Calculated properties

PBEsol on rescaled r2SCAN geometries run on tetragonal Pt2Si in I4/mmm, unsupported 0.61-nm-thick nanosheet with (112) faces, made, 3 atomic layers thick, [11-1] transport direction, T = 300 K (remark: not checked against measurements) finished: ballistic conductance per width (Fermi level shifted by -0.2 eV) = 5.02 G₀/nm, ballistic conductance per width (Fermi level shifted by -0.1 eV) = 5.22 G₀/nm, ballistic conductance per width (Fermi level shifted by +0.1 eV) = 6.27 G₀/nm, ballistic conductance per width (Fermi level shifted by +0.2 eV) = 6.91 G₀/nm